Calculations on monoclinic NaP in P21/c, no. 14 with r2SCAN meta-GGA yield a magnetic moment of 0.00 μ_B/atom.